Simulation summary

Calculations on AuHfNaO₃ (P2₁/c, #14) with r2SCAN yield a total magnetic moment per atom of 0.00 μ_B/atom.
Calculations on CsPO3 (P21/c) with r2SCAN, under hydrostatic pressure yield a bulk modulus from hydrostatic compression of 27 GPa.
With r2SCAN+rVV10, we obtain for S₃Si (P-1, #2) a mass per unit volume of 2.07 g cm⁻³, a ΔE vs. competing phases of 11 meV/atom and a cohesive energy (E_coh) of 4.07 eV/atom.
Calculations on LaO₆Sr₂Ta (P2₁/c, #14) with HSE06 yield a calculated band gap of 5.32 eV.
With r2SCAN+rVV10, we obtain for Mn2Zn3Sb4 (R3m) a formation energy per atom of 0.04 eV/atom.
Calculations on GaHf₂InMn₆Zr₂ (P-3m1, #164) with r2SCAN yield a shear modulus μ of 68 GPa and a Young modulus of 163 GPa.
With r2SCAN+rVV10, we obtain for ScMg3TiSb4 (R3m) (remark: the magnetic order is undecided) a total magnetic moment per atom of 0.13 μ_B/atom.
Calculations on N₄Si₂Zr (Cc, #9) with r2SCAN yield an atomic volume of 12.0 Å3/atom.
With r2SCAN+U, we obtain for CrF₆W (P2₁/m, #11) a mass per unit volume of 5.48 g cm⁻³ and a ΔE vs. competing phases of 17 meV/atom.
With r2SCAN, we obtain for Ag₃O₄V (I-43d, #220) (non-spin-polarized) a formation energy per atom of -1.10 eV/atom.
Calculations on Na4Mg4Pb3 (C2/m) with r2SCAN yield a B0 of 28 GPa.
Calculations on GeMn₃P₄ (Cm, #8) with r2SCAN yield a maximum local moment m_max of 3.67 μB, a volume magnetization μ0M of 0.00 T, a magnitude of the spin polarisation P at the Fermi energy of 0.00 % and an energy of the lowest non-ferromagnetic order relative to the ferromagnetic state of -13 meV per magnetic atom.
With PBEsol, we obtain for the (113) surface plane of Hf₂Ni₉Sn (P4/mmm, #123) (non-spin-polarized) a work function Φ of 4.73 eV.
With r2SCAN+rVV10, we obtain for Mo₃Te₅ (P-1, #2) a ΔE vs. competing phases of 30 meV/atom, a cohesive energy (E_coh) of 4.09 eV/atom and a Fermi-level density of states of 0.14 per eV per atom.
Calculations on GeHf₃Pd₄ (Im-3m, #229) with r2SCAN-L yield a total magnetic moment per atom of 0.00 μ_B/atom.
Calculations on In2TeS2 (I41md) with r2SCAN+rVV10 yield a shear modulus μ of 13 GPa and a Young modulus of 33 GPa.